First-principles data

| Crystal | Space group | System | Method | Computed band-gap energy [eV] |
|---|---|---|---|---|
| GeZr2S3Se3 | P3m1 | +1.5% biaxial strain parallel to (10-10), zero out-of-plane strain | LDA | 0.00 |